formula, symmetry, system, functional, remark, result
"acetylacetone (enol) adsorbed on fluorinated bixbyite Y2O3(111), with 9.3 F per nm²", -, "coverage 0.52 × 10¹⁴ cm⁻², molecular state", r²SCAN+rVV10, "one of several forms of this termination; at best metastable, as a reacted form is lower in r2SCAN+rVV10", "shortest interfacial O-Y bond, adsorbate O to substrate Y 2.28 Å; shortest interfacial C-O bond, adsorbate C to substrate O 1.44 Å; largest-magnitude change in C-C bond length on adsorption (signed) 0.123 Å; largest Δd(C-O) on adsorption 0.118 Å; largest Δd(O-H) on adsorption -0.034 Å"
cubic tantalum carbide (TaC), Fm-3m, "unsupported Ø 0.79 nm nanowire with [110] axial orientation, made, 14 atoms per unit cell, composition Ta7C7", r²SCAN, "magnetic here, unlike the bulk, perhaps spuriously; functionals differ widely on its moments; another spin state competes", "electronic density of states at the Fermi energy, N(E_F) 0.449 states/(eV atom)"
aqueous-phase Si–N bond breaking by H2SO4 in silicon nitride modeled by the Si(OH)3-NH2 cluster, -, "3 more waters included explicitly, 1 mol dm⁻³ etchant with its components already associated, proceeds associatively", ωB97M-V/SMD//B3LYP-D4, this method missed its lab check, Gibbs free energy of the reactant complex relative to the separated reactants at 25 °C -23.5 kJ mol⁻¹
the reaction CHCHCC* → C2H2* + C2* on Co/Si-terminated CoSi2(110), -, -, r²SCAN+rVV10//rev-vdW-DF2, not checked against measurements, "reaction energy relative to isolated adsorbed species, without coadsorbate interactions -0.05 eV"
splitting of surface-bound WO2F2 into adsorbed WO2F and one fluorine adatom on the silicon-terminated (112) face of tetragonal WSi2 precovered with 4.8 oxygen atoms per square nanometer, -, surface cell area 1.24 nm², RPBE//rev-vdW-DF2, this method puts whole depositions too far uphill; the surface itself rearranges, "reaction energy relative to isolated adsorbed species, without coadsorbate interactions -0.41 eV"
perovskite SrZrO3 with 1 Zr replaced by Sc and 1 O by F in a supercell of 8 formula units, -, "minimum-energy configuration among those sampled, fully optimized, P1 symmetry, a ≤ b ≤ c in pseudocubic notation, monodomain, clamped-cell response at 0 K", GGA-PBEsol, "not checked against measurements; the cell is polar, so this may be a frozen ferroelectric's response", "dielectric constant along b between fields of ±1 MV/cm 35.6; induced polarisation along the b axis at 1 MV/cm, in the stiffer sense 3.05 μC cm⁻²; b-axis energy storage density (ESD) at 1 MV/cm in the stiffer sense 1.52 J/cm³; P(1 MV/cm) − P(0) along the softer sense of b 3.08 μC cm⁻²; stored energy density at 1 MV/cm along the b axis for the softer field polarity 1.54 J/cm³"
Ir(CH2CHCH2)(CO)3* dissociation into Ir(CH2CHCH2)(CO)2* and CO* on O-precovered Ir(111) (7.4 O/nm²), -, surface cell area 1.61 nm², RPBE//rev-vdW-DF2, a ligand is bound by another atom than usual; an adsorbed state may be short-lived, activation energy from the adsorbed reactant 0.02 eV
"indium gallium oxide (amorphous, 1 In per 5 Ga)", -, "O atom (of a hydroxyl; neighbours Ga at 1.86 Å (which has 4 O), Ga at 1.96 Å (5 O); H at 0.982 Å; 0.98 Å from the defect) at interstitial H (charge +1; as a hydroxyl; nearest metals Ga at 2.3 Å, Ga at 2.4 Å, Ga at 2.5 Å, Ga at 2.8 Å and Ga at 3.4 Å), 1 eV smearing, energy calibration from the experimental ZnO peak position", r²SCAN with half a core hole, not checked against measurements; a learned potential made the glass; includes a lasting rearrangement of the glass, "O K-edge σ_abs at peak 1 of 2 1.12 Mb; O K-edge XANES peak height (absolute cross section, 2nd of 2 peaks) 1.18 Mb"
RhO(hfac)(ads) → Rh(hfac)(ads) + O(ads) on Rh(100), -, hfac: hexafluoroacetylacetonate, rev-vdW-DF2, this method puts whole depositions too far uphill; a bond is so stretched that an adsorbate may be little more than its pieces, "reaction energy relative to isolated adsorbed species, without coadsorbate interactions 0.17 eV"
orthorhombic hafnium oxide (HfO2), Pca2_1, "Sc–Sr complex (Sc_Hf–Sr_Hf), global-minimum configuration found for each charge state", DD-r²SCAN, the pair may not be bound; its two charges lie on unlike sites or axes; not checked against measurements, (-/3-) CTL above the VBM 1.96 eV; rate of change with pressure of E_T − E_V for the (-1/-3) level 9 meV/GPa; linear pressure coefficient of E_CBM − ε(-1/-3) 2 meV/GPa
amorphous Al2O3 with 7.2 F per nm², -, "ligand transfer F* + NbCl5 → Cl* + NbFCl4, which hands Cl to a top Al atom (originally bonded to 2 O and 2 F), 1.11 nm² cell", transition-state theory on HSE06-D3(BJ)//r²SCAN+rVV10, "r2SCAN+rVV10 missed its lab check on barriers; a higher saddle may lie on the way; one patch of a glass that a learned potential made; the products lie above the transition state; the surface is metastable, as it has a lower form", log10 of the kinetic constant in s⁻¹ for the adsorbed molecule passing over the barrier at 150 °C 4.4; log10 of the kinetic constant in s⁻¹ for the adsorbed molecule passing over the barrier at 250 °C 6.0; log10 of the kinetic constant in s⁻¹ for the adsorbed molecule passing over the barrier at 350 °C 7.1
GaAlAs2 (space group P-4m2) with 12.5% of the Al atoms replaced by Be (1.4×10²¹ cm⁻³), -, "chemically ordered alloy, periodic neutral impurities, r2SCAN lattice of the undoped host, spin-orbit coupling neglected", LAK on r²SCAN geometries, not checked against measurements, Fermi level position below the VBM in a rigid-band model of the undoped host with the same number of holes 0.285 eV; D(E_F) for rigid bands of the pure host at matched hole density 7.7e+21 per eV per cm³
zinc telluride (ZnTe), -, "Si substitutional on Te (Si_Te), defects of charge -2 at 1 × 10²⁰ cm⁻³, no scattering by free electrons or holes", HSE06 (partly with r²SCAN force constants) + T-matrix and Boltzmann transport, the same calculation in r2SCAN missed its lab check on dopants that give free carriers; the change in the bonds probably reaches beyond the atoms calculated, lattice thermal conductivity κ_L at 300 K in the mass-only approximation for defect scattering 15.0 W/m-K
amorphous SiO2 with 4.1 OH/nm², -, "band of the symmetric C-H stretch of CH3 bonded to Si (2 modes per cell) at the reacting site after the step O-H* + SiMe3(OEt) → O-SiMe2(OEt)* + CH4, cell area 1.5 nm²", GGA-PBEsol, "one small patch, and a learned potential made the glass; the product may have lower forms", avg. bond length (stretching bonds) 1.103 Å
W(110)/a-SiO2/W(110) (+1.8 O/nm²), -, O atom (bonded to 1 Si at 1.64 Å and 2 W at 2.05 to 2.24 Å; 2.1 Å from the defect's centre; 1.3 Å outside the electrode's outer plane) at a W vacancy (in the electrode's outer plane) in a stack, PBEsol ΔSCF on r²SCAN geometries, "atoms' shifts narrowly missed their lab check; one small model of the interface; the stack has a lower, rebuilt form; the oxide's binding energies are probably too high", "O 1s BE (vs. E_F, calibrated to one measured line) 531.75 eV"
fluorite calcium fluoride, -, "La substitutional on Ca (La_Ca), total magnetic moment 0 μB for q = -1 and 1 μB for q = -2", r²SCAN, one charge would lose its carrier to a band; such energies were too low in their lab check, vertical photoionization energy for electron emission from charge state -2 0.85 eV; vertical photoluminescence energy for hole capture at charge -2 7.18 eV
S diffusion along the coherent interface of Ir(111) with Ru(0001), -, "near-coincidence match 1:1, rotated through 0°, Ru layer strained in plane by 0.5% and 0.5%", RPBE, the same calculation in r2SCAN missed its lab check; an idealized interface, "ΔE_seg (reference: most stable solute site in bulk Ir, negative = segregation favored) -0.24 eV"
"single Hf atom adsorbed at an A-type, square-microfaceted step of Pd(111)", -, -, r²SCAN+rVV10, "this method missed its lab check on barriers; the adatom is metastable, as it's lower once it enters or rearranges the surface; the slab's magnetism may be an artefact", "terrace hopping barrier, upper terrace 0.062 eV; energy barrier for hops parallel to the step, at its lower edge 0.618 eV; descent saddle-point energy for the hop mechanism, relative to the upper-edge adsorption site 1.454 eV; excess energy of the hop-down transition state over the terrace-hop transition state 1.391 eV; exchange barrier for interlayer transport down the step, measured from the upper-edge site 0.236 eV; Ehrlich–Schwoebel barrier for exchange (step-descent saddle energy minus terrace saddle energy) 0.174 eV"
HfC, Fm-3m, "dissolved Ga, rich limits set by the pure elements or spontaneous vacancies, ignoring other compounds", r²SCAN, this method missed its lab check, "activation energy for C-vacancy-mediated diffusion at equilibrium under Hf-rich conditions, referenced to the most stable site 3.27 eV; activation energy for C-vacancy-mediated diffusion at equilibrium under C-rich conditions, referenced to the most stable site 5.09 eV"
amorphous Ga-Zn oxide (Ga:Zn = 1:5), -, "O atom (neighbours Zn at 1.92 Å (which has 4 O), Zn at 1.97 Å (4 O), Zn at 1.98 Å (5 O), Zn at 2.25 Å (5 O)), defect-free, quenched sample 7, rearranged to a lower form, 1 eV broadening, energy scale calibrated to ZnO's measured peak", LAK with a full core hole on r²SCAN geometries, not checked against measurements; a learned potential made the glass, "O K-edge σ_abs at peak 1 of 2 1.19 Mb; O K-edge XANES peak height (absolute cross section, 2nd of 2 peaks) 0.60 Mb"
AlCl3* on I-precovered Al-terminated γ-TiAl(110) (6.6 I per nm²), -, surface cell area 1.37 nm², optB88-vdW//rev-vdW-DF2, the same calculation in rev-vdW-DF2 missed its lab check on clean surfaces; the surface itself rearranges; may include a further rebuilding of the surface, binding energy to the surface (negative if bound) -0.91 eV
clean bixbyite In2O3(111) surface, -, "reacted SiCl4 (split into Cl3Si (on O) and Cl (on In)), at a coverage of 0.56/nm²", r²SCAN on r²SCAN+rVV10 geometries, other products may be lower, E_vac(with adsorbate) − E_vac(without adsorbate) 0.10 eV
Ti at the coincidence interface of Cu(111) with two sheets of 2H-MoS2, -, "solute coverage 1 atom per 1.04 nm², 19:12 coincidence cell, 6.6° rotation, MoS2 strained -0.2% and -0.2%", RPBE+D4, "the same calculation in r2SCAN missed its lab check; an idealized interface, with no sites tried inside the MoS2; includes a transfer of charge that parted faces wouldn't have", "Rice-Wang embrittlement energy per solute atom, signed negative for embrittlers and positive for cohesion enhancers, solute ending up on the MoS2 fracture surface 2.51 eV"
"transfer of one hydrogen atom from SiH2I2* to the surface, leaving SiHI2*, on I-modified CoSi(100) (Co/Si-terminated, 5.1 preadsorbed I/nm²)", -, surface cell area 1.17 nm², harmonic transition-state theory on r²SCAN+rVV10//rev-vdW-DF2, "the same calculation in rev-vdW-DF2 missed its lab check on clean surfaces' barriers; it may split as it lands; the layer rearranges into a higher form than its reference, and a lower one may exist; the search may have missed a lower arrangement of the layer; the slab's lower magnetic state isn't used", log10 of the rate constant of the forward reaction in s⁻¹ at 200 °C 9.8; log10 of the rate constant of the forward reaction in s⁻¹ at 300 °C 10.3; log10 of the rate constant of the forward reaction in s⁻¹ at 400 °C 10.7
gallium nitride (GaN), -, "B–Sc complex (B_Ga–Sc_Ga), charge +1, Cs symmetry, local vibrational mode: the 3rd highest of 8, mostly of atoms other than the defect's B", r²SCAN, -, isotopic shift Δν in the harmonic approximation (¹⁰B relative to ¹¹B at the B atom of the defect) 0.8 1/cm
aqueous cleavage of the Si-Si bond of SiH(OSiH3)(SiH3)-SiH3 (a cluster model of silicon's native oxide) by HF with H3O⁺, -, "extra explicit H2O: 3, etchant: 1 mol/L, preassociated, pathway: direct, no adduct", B3LYP-D4/C-PCM, this method missed its lab check, Gibbs free energy at 25 °C of the upper point relative to the lower point (points taken from the ωB97M-V barrier) 148.2 kJ mol⁻¹
"gallium zinc oxide (amorphous, 1 Ga per 2 Zn)", -, "11 O atoms (those within 4 Å of the defect) at interstitial H (charge -1; as H on metal; nearest metals Zn at 1.6 Å, Zn at 1.7 Å, Ga at 2.5 Å, Zn at 2.9 Å and Zn at 2.9 Å)", r²SCAN, "not checked against measurements; a learned potential made the glass; usually not the lowest form at this charge; includes a lasting rearrangement of the glass; without the cell's charged background, about 0.2 eV higher per unit of positive charge", average defect-induced change in the initial-state O 1s binding energy of the same atoms 0.03 eV
initially bare a-InGaZnO4 after replacement of 7.7 O/nm² with Cl (2 Cl per O replaced), -, 1.16 nm² surface cell, rev-vdW-DF2//r²SCAN+rVV10, "a rebuilt layer, which a real surface needn't reach; one patch of a glass that a learned potential made", "vacuum level offset between the modified and unmodified surfaces (modified minus unmodified), referenced to the bulk-like region of the slab 1.70 eV"
"indium zinc oxide (amorphous, 1 In per 3 Zn)", -, "O atom (neighbours Zn at 1.95 Å (which has 4 O), Zn at 2.12 Å (4 O), In at 2.19 Å (5 O), In at 2.35 Å (6 O); 2.2 Å from the defect) at an O vacancy (charge +2; the missing O was bonded to 1 In and 4 Zn; nearest metals Zn at 2.0 Å, Zn at 2.1 Å, Zn at 2.3 Å, In at 2.4 Å and Zn at 3.0 Å)", LAK ΔSCF on r²SCAN geometries, "not checked against measurements; a learned potential made the glass; includes a lasting rearrangement of the glass; without the cell's charged background, about 0.2 eV higher per unit of positive charge", O 1s core-level shift (CLS) from the mean O binding energy in the pristine film 0.10 eV
oxygen vacancy (V_O) in the vicinity of the SiO2/Si(111) interface, -, "distance to interface 1 = 3.3 Å, in a-SiO2, Si coordination number 2", TASK, one site in one model; shallow levels aren't counted, defect charge stable across the Si bandgap 0.00 e
cubic IrAl, Pm-3m, Ta substitutional on Al (Ta_Al), r²SCAN, -, "Bader charge on Ta 1.71 e; Ta site moment, m(Ta) 0 μ_B; Ω_rel 8.5 Å^3; shortest tantalum-iridium distance 2.62 Å; shortest tantalum-aluminum distance 3.03 Å"
amorphous In-Ga-Zn oxide (In:Ga:Zn = 1:4:1), -, "O atom (bonded to 1 In and 2 Ga; to 2 Ga without the defect; 3.13 Å from the defect) at an O vacancy holding one H (charge -1; as H on metal; the missing O was bonded to 3 Ga; nearest metals Ga at 1.5 Å, Ga at 2.1 Å, Ga at 2.4 Å, Ga at 3.7 Å and Ga at 3.8 Å)", r²SCAN, "such values missed their lab check; a learned potential made the glass; metals trap two of the electrons, and in HSE06 such forms are almost never as stable as charge +1", ¹⁷O quadrupolar coupling constant C_Q 5.69 MHz; quadrupole asymmetry parameter η 0.51